DFT results

Crystal & Symmetry & System & Method & Remark & Electronic density of states near the Fermi level (within about 0.4 eV) [states/eV per atom] \\
\hline
Cr4InAlC2 & P-6m2 & - & HSEsol & doubtful: a missing or small moment may come from starting with too little spin, or none & 0.390 \\
Hf5Ti2C7 & P-1 & Na_Hf defect (site 3 of 3), 1 of 10 replaced & r²SCAN & - & 0.256 \\
SrNi3Al2 & P6/mmm & - & r2SCAN+SOC & - & 0.419 \\
YPt2Al3 & P-3m1 & neutral N_i defect, 54 atoms/cell & r2SCAN+D3(BJ) & - & 0.328 \\